- Sc3CoAl3Ge2 in P-62m, +1% biaxial strain in the (10-10) plane: PBEsol mean atomic volume 17 Å³ per atom
- HfZrCGe in P-6m2: r2SCAN computed band gap Eg 0.0 eV